Al₄Hf₃C₆ in R3̄m (-0.75% biaxial strain in the (0001) plane) was studied in PBEsol, where its strain normal to the (0001) plane equals 0.329 %. w-boron nitride (-0.75% biaxial strain in the (0001) plane) was studied in PBE, where its strain normal to the (0001) plane equals 0.090 %.